Calculated properties

| Formula | Symmetry | System | Functional | Remark | Result |
|---|---|---|---|---|---|
| Rb3Al2GaBi3H3 | R3, no. 146 | +3% uniaxial strain along [1-100], other dimensions held | r²SCAN | without LO-TO splitting | maximum zone-center phonon frequency (no LO-TO splitting) 1605 cm-1 |
| ScTaO4 (scandium orthotantalate) | C2/c, no. 15 | -1.2% biaxial strain in the (001) plane | GGA-PBEsol | - | cell volume per atom 10.7 Å3/atom |